First-principles data

Q: What does an optimally tuned hybrid (PBE-based) give for AgCuAl2Te4 (I-4, No. 82)?
A: The optimally tuned short-range exact-exchange fraction is 34.1 % and the quadratic spread of the Wannier function used to tune the functional is 3.15 Å².